First-principles data

[DFT-r2SCAN] Sr2Ag4In5 (Immm): C44 = 15.7 GPa, C55 = 18.7 GPa, C66 = 11.6 GPa
[r²SCAN+rVV10] monoclinic Sc2HCl3 (#12): formation energy from the elements = -1.87 eV atom⁻¹